DFT results

[DFT-PBE] WTiSi4 (Amm2), -3.6% (001) biaxial strain, out-of-plane dimension fixed: density of states within about 0.2 eV of the Fermi level = 0.564 states/eV per atom, energy relative to the unstrained cell = 46.44 meV/atom, mean in-plane stress, positive in tension = -15.89 GPa
[PBE0@PBE] beta-SiC, (001)-plane biaxial strain: -1%: calculated smallest direct gap = 6.390 eV; vs experiment: unstrained SiC (cubic, F-43m): smallest direct gap = 6.0 eV (300 K)